- Ni3InSn5 in P6/mmm, No. 191: HSE density of states within about 0.4 eV of the Fermi level 0.443 states/eV per atom
- La2VIr4Si3 in P-4m2, No. 115, gallium substitutional on silicon (Ga_Si) (5-fold site), substituted fraction x = 1/9: GGA-PBEsol (remark: doubtful: it relaxed to a cell whose proportions differ from the given one's by over 8%) density of states within about 0.4 eV of the Fermi level 0.695 states/eV per atom, net spin moment of the cell 0.000 μB, largest spin moment on one atom 0.000 μB
- L12 Ni3Sn in Pm-3m, Co substituting for Ni, 1 in 24: GGA-PBEsol density of states within about 0.4 eV of the Fermi level 0.893 states/eV per atom, spin polarisation near the Fermi level -9.95 %, net spin moment of the cell 1.371 μB, largest spin moment on one atom 0.653 μB
- BaSr3In4P4 in I4mm: r²SCAN density of states within about 0.4 eV of the Fermi level 0.245 states/eV per atom, shear modulus (Hill average) 23.78 GPa, Young's modulus (Hill average) 58.62 GPa, highest zone-centre vibration of the computed cell 335.0 cm⁻¹, energy of mixing from SrInP and BaInP in the P4/nmm structure 10.89 meV/atom, Poisson's ratio (Hill average) 0.232
- Pt3Ni4Al7 in P4/mmm, No. 123, gallium substitutional on aluminum (GaAl) (site 4 of 4), 14.3% Ga substitution: r2SCAN+rVV10 density of states within about 0.4 eV of the Fermi level 0.397 states/eV per atom
- BaTiRhP2 in I-4m2, No. 119, neutral antisite titanium on the rhodium sublattice (TiRh), 25 atoms/cell: r²SCAN (remark: doubtful: the average over energy may be far from the value at the Fermi level itself, and can even change the other way) density of states within about 0.4 eV of the Fermi level 0.428 states/eV per atom
- ordered TiIn0.5Ga0.5 in P4/mmm, No. 123: r2SCAN+D3(BJ)-ATM density of states within about 0.4 eV of the Fermi level 0.671 states/eV per atom
- TaNbW2S8 in P-6m2, neutral W vacancy, 48-atom cell: r2SCAN+D3(BJ) density of states within about 0.4 eV of the Fermi level 0.474 states/eV per atom
- Zr2Pd2Ag2InAl in P-4m2, No. 115, cadmium substitutional on indium (CdIn), substituted fraction x = 1/4: GGA-PBEsol density of states within about 0.4 eV of the Fermi level 0.461 states/eV per atom
- MgY2ScC in P4/mmm, No. 123, neutral magnesium vacancy (VMg), 40 atoms/cell: HSE density of states within about 0.4 eV of the Fermi level 0.535 states/eV per atom
- HfMnIr2 in Fm-3m, No. 225, ruthenium substitutional on iridium (RuIr), substituted fraction x = 1/16: GGA-PBEsol density of states within about 0.4 eV of the Fermi level 0.376 states/eV per atom, spin polarisation near the Fermi level 33.87 %, net spin moment of the cell 39.09 μB, largest spin moment on one atom 3.872 μB
- Mg9In4 in I4/m, No. 87, neutral magnesium vacancy (VMg) (site 1 of 3), 39 atoms/cell: HSE density of states within about 0.4 eV of the Fermi level 0.349 states/eV per atom
- Hf6PtBi in Pm-3, No. 200, zinc substitutional on platinum (ZnPt), substituted fraction x = 1/4: r2SCAN+rVV10 density of states within about 0.4 eV of the Fermi level 0.712 states/eV per atom
- PtAg15 in P-6m2, No. 187: v2-sregTM density of states within about 0.4 eV of the Fermi level 0.303 states/eV per atom
- PdNiGe in P4/nmm, No. 129, iron substitutional on nickel (FeNi), 25% Fe substitution: r²SCAN density of states within about 0.4 eV of the Fermi level 0.336 states/eV per atom, spin polarisation near the Fermi level -42.54 %, net spin moment of the cell 1.856 μB, largest spin moment on one atom 2.228 μB
- Mg4IrNiIn2 in P-6m2, Mn substituting for Mg (next to 3 In, 3 Ir, 4 Mg and 1 Ni), 1 in 16: r²SCAN density of states within about 0.4 eV of the Fermi level 0.454 states/eV per atom, spin polarisation near the Fermi level -1.07 %, net spin moment of the cell 3.993 μB, largest spin moment on one atom 4.130 μB